Calculated properties

With GGA-PBEsol, we obtain for tetragonal Ga4In4Mg [I4/mmm, no. 139] a lattice constant a of 9.068 Å, a lattice constant c of 4.724 Å, a density of 6.518 g/cm³, a mean distance to the nearest neighbour of 2.917 Å and a shortest distance between two atoms of 2.784 Å.
Calculations on monoclinic NbCaBa2O6 [C2/m, no. 12] with MACE-MPA-0 (machine-learned potential) yield a formation energy of -2.83 eV/atom.
With HSE, we obtain for the rhombohedral B5P2AsSb2(11-20) surface [R3m, no. 160] (6.9 Å film) an ionization potential of 5.52 eV.
Calculations on tetragonal Co4TiLiSi2 [P4/mmm, no. 123] with r²SCAN yield a density of states within about 0.4 eV of the Fermi level of 0.425 states/eV per atom, a spin polarisation near the Fermi level of 59.26 % and a largest spin moment on one atom of 0.446 μB.
With HSE, we obtain for scandium-site lanthanum (La_Sc) (7-fold site) in rhombohedral Ir3Sc4 [R-3m, no. 166] (1 in 16) a density of states within about 0.4 eV of the Fermi level of 0.422 states/eV per atom.
Calculations on magnesium-site germanium (Ge_Mg) in orthorhombic VMgO3 [Cmcm, no. 63] (1 in 8) with PBE0-1/3 yield a theoretical widest gap near the Fermi level of 4.743 eV, a theoretical gap between filled and empty levels of 4.743 eV, a net spin moment of the cell of 8 μB and a largest spin moment on one atom of 0.820 μB.
With GAM, we obtain for orthorhombic Al2Ga2PSb2As [Pmm2, no. 25] a shear modulus (Hill average) of 36.32 GPa, a Young's modulus (Hill average) of 88.37 GPa, a highest zone-centre vibration of the computed cell of 370.4 cm⁻¹, an energy of mixing from Ga2Al2PAs3 and Ga2Al2PSb3 in the Pmm2 structure of 28.18 meV/atom, a Poisson's ratio (Hill average) of 0.217 and a Vickers hardness (empirical estimate) of 5.484 GPa.
Calculations on InBi3S2SeTe3 [Imm2] with GGA-PBEsol yield a density of states within about 0.4 eV of the Fermi level of 0.480 states/eV per atom.
Calculations on the neutral tantalum vacancy (V_Ta) (site 2 of 2) in tetragonal AlMoTa2N2 [P4/nmm, no. 129] (48-atom cell, from the pure elements) with r²SCAN+D3(BJ) (remark: doubtful) yield a formation energy of 0.13 eV.
Calculations on triclinic RuY7O12 [P1, no. 1] (close pair) with r²SCAN (remark: doubtful: the cells may differ in a second way, such as a distortion that only some of them made, so their differences needn't come from the stated change) yield an interaction energy of the pair (negative for attraction) of -0.369 eV.
Calculations on Pt5Ni4 [C2/m] with HISS yield a theoretical band gap of 0.00 eV.
With r²SCAN+rVV10+SOC, we obtain for Zr2Sn3Se10 [C2/m] a hole mass (harmonic mean over directions) of 0.474 m_e.
With MACE-MPA-0 (machine-learned potential), we obtain for calcium-site silver (Ag_Ca) (next to 5 Br and 1 Cl) in monoclinic ordered CaBr1.5Cl0.5 [Pm, no. 6] (1 in 8) (remark: doubtful) a substitution energy of 5.41 eV.
With GGA-PBEsol, we obtain for aluminum-site tin (Sn_Al) (site 2 of 6) in monoclinic Al6InYN8 [Pm, no. 6] (1 in 12) a theoretical widest gap near the Fermi level of 1.348 eV and a theoretical gap between filled and empty levels of 0.000 eV.
With HISS, we obtain for titanium-site selenium (Se_Ti) in orthorhombic TiBaO3 (1 in 6) (remark: doubtful: the cells may differ in a second way, such as a distortion that only some of them made, so their differences needn't come from the stated change) a theoretical widest gap near the Fermi level of 4.857 eV and a theoretical gap between filled and empty levels of 4.857 eV. Experiment gives undoped TiBaO3 (perovskite, P4mm) a band gap of 3.3 eV (approximate).
With r²SCAN, we obtain for sulfur-site tellurium (Te_S) (next to 2 Sn and 1 Ti) in a sheet of Sn3TiS2Se6 (12.5% Te) an electron affinity of 5.81 eV.
Calculations on the neutral cesium vacancy (V_Cs) in monoclinic CdCuCsSe2 [C2/m, no. 12] (30-atom cell, from the pure elements) with MACE-MPA-0 (machine-learned potential) yield a formation energy of 1.93 eV.
Calculations on a sheet of MgSnAt4 with r²SCAN yield an ionization potential of 5.45 eV.
With HSE, we obtain for Pt2Co3Ni2Al7 [P2/m] (remark: doubtful: it includes the strain energy of another functional's geometry) a formation energy of -0.82 eV/atom.
With WC, we obtain for K3Na3Bi2 [Cm] a theoretical band gap of 0.00 eV.
Calculations on the neutral indium vacancy (V_In) in orthorhombic InSb3S6 [Cmc21, no. 36] (40-atom cell) with rVV10 yield a theoretical widest gap near the Fermi level of 1.031 eV and a theoretical gap between filled and empty levels of 0.000 eV.
With r²SCAN, we obtain for the neutral germanium vacancy (V_Ge) in tetragonal Pd3Ge [I4/mcm, no. 140] (32-atom cell, Ge-rich) a formation energy of 2.67 eV.
With WC, we obtain for tetragonal TiZrLaBaN5 [I4/mmm, no. 139] (remark: doubtful: it includes the strain energy of another functional's geometry) an energy of mixing from BaLaTi2N5 and BaLaZr2N5 in the P4/mmm structure of 3.537 meV/atom.
With HSE, we obtain for the orthorhombic MoTi(010) surface [Pmmn, no. 59] (4.7 Å film) a theoretical band gap of 0.00 eV.